Calculated properties

Task: estimate the PET-OMat-S (machine-learned potential) result for HfW2CN2 [P3m1] (at 6 GPa).
Answer: volume per atom 10.7 Å^3/atom

Task: estimate the LDA (VWN) result for monoclinic ordered WS0.75Se1.25 [Pm, no. 6].
Answer: theoretical Eg (direct) 1.122 eV

Task: estimate the HSE06@PBE result for hexagonal La2O2S [P-3m1, no. 164] ((10-10)-plane biaxial strain: +2.4%, cell clamped out of plane).
Answer: theoretical Eg (direct) 4.623 eV

Q: What does PBE+D3 give for rhombohedral ordered Mg0.4Zn0.6S0.6Se0.4 [R3m, no. 160]?
A: The theoretical band gap Eg is 1.94 eV.